compound	symmetry	functional	ordinary refractive index at 589 nm	refractive index for 589 nm light polarised parallel to the c-axis
K3La3USe8	R-3m	r2SCAN+rVV10 shifted to the HSE06 gap	2.26	2.07